| crystal | system | theory | remark | A$_{iso}$(⁶⁹Ga) [MHz] | axial hyperfine coupling constant b of ⁶⁹Ga (with A∥ = a + 2b) [MHz] |
|---|---|---|---|---|---|
| GaN | Fe$_{\mathrm{Ga}}$–N$_{\mathrm{i}}$, charge +1, spin 5/2, about C1 symmetry, nucleus: Ga with 4 N at 1.94 to 1.95 Å, 3.16 Å from the atom with the most spin | r²SCAN on HSE06 geometries | a state with opposed spins is lower; not HSE06's ground state; the isotropic part lacks core polarization; in a test radical the isotropic part was over 25% off the all-electron value | 6.99 | 0.95 |
| β-Ga$_2$O$_3$ | C$_{\mathrm{O}}$–Fe$_{\mathrm{Ga}}$, charge +1, spin 2, on the Ga site with 6 O at a mean 2.00 Å and the O site with 3 Ga at a mean 1.87 Å, about Cs symmetry, nucleus: Ga with 3 O at 1.83 to 1.90 Å and 1 C at 1.99 Å, 3.32 Å from the atom with the most spin, mean of 2 alike | PBEsol on HSE06 geometries | may be spin-contaminated; the isotropic part lacks core polarization | 27.3 | -1.12 |